1. Ge2As2Te5 (space group P-3m1), Bi substituting for Te (next to 6 Ge), 1 in 20: rev-vdW-DF2 substitution energy 0.9 eV
2. As1 In2 P1 (space group #156), (11-20) surface plane, d_slab = 10.7 Å: HSE03 conduction band minimum below the vacuum level 4.0 eV